DFT results

With PBE+U, we obtain for LaV2PbO6 (Cmmm) an a of 7.999 Å, a lattice parameter b of 8.037 Å and a unit-cell parameter c of 3.855 Å.
Calculations on Cr3PtN (Pm-3m) (+2.4% biaxial strain in the (111) plane) with DFT-PBE yield a volume of 11.6 Å³ per atom.
Calculations on Ti2V2Si3Pd (Pm) with PET-OMat-S (machine-learned potential) (remark: without LO-TO splitting) yield a highest Γ-point phonon frequency of 418 1/cm.
Calculations on Fe₃GeS₄O (P-6m2) with PET-OMat-S (machine-learned potential) (remark: without LO-TO splitting) yield a highest Γ-point phonon frequency of 734 1/cm.